Simulation summary

[GGA-PBEsol] tetragonal Mg₂Ni₄C in I4₁/amd, No. 141, (001)-oriented surface, 11.2 Å thick film: vacuum work function = 4.06 eV
[GGA-PBEsol] hexagonal Sc₃Pt₂Ga₃ in P6̄2m, No. 189, (101̄0)-oriented surface, 6.1 Å thick film: vacuum work function = 3.58 eV